When cubic lithium antimonide is calculated with optPBE-vdW (remark: without LO-TO splitting), the top zone-centre optical mode is 329 cm-1.

We ran GFN1-xTB (tight binding) on Al5PAs3Sb (R3m) (remark: without LO-TO splitting) and found that its top zone-centre optical mode is 416 cm-1.